Calculated properties

initially bare Al(111), then modified (added H: 10.9 per nm²), recoil ejection of AlH from the surface, kick along the outward normal to the group AlH as a whole, which has 3 Al-Al and 3 Al-H bonds to the surface and whose Al lies 1.58 Å below the highest atom, 0.83 nm² cell at 0 K, one trajectory after a recoil of 4.123 eV, the departing fragment being the kicked atoms with any ligands that hung on them, less any that have broken away | r2SCAN molecular dynamics (remark: the fragment may still share charge with the slab where its flight was stopped) | kinetic energy of the departing fragment along the normal (at 9.92 fs): 3.44 eV | kinetic energy of the departing fragment along the normal (at 21.53 fs): 2.32 eV | kinetic energy of the departing fragment along the normal (at 36.63 fs): 1.28 eV | kinetic energy of the departing fragment along the normal (at 52.77 fs): 1.31 eV | kinetic energy of the departing fragment along the normal (at 69.83 fs): 0.80 eV | kinetic energy of the departing fragment along the normal (at 94.53 fs): 0.50 eV